First-principles data

nickel monoaluminide (NiAl) in Pm-3m, sodium diffusion by exchange with a vacancy, substituting for Ni, as a complex with a vacant Ni site by DFT (r2SCAN) -> magnetic moment of Na at the transition state 0.0 Bohr magnetons, V_rel (saddle point) 14.3 Å^3, minimum Na-Al distance at the transition state 2.59 Å, minimum Na-Ni distance at the transition state 2.79 Å